According to HSE06, Cd1 Na2 S2 Se2 Si1 (space group C2, no. 5) has an enthalpy of mixing ΔH$_{mix}$ from the I$\bar{4}$2m end members Na$_{2}$CdSiSe$_{4}$ and Na$_{2}$CdSiS$_{4}$ of 0.695 meV/atom.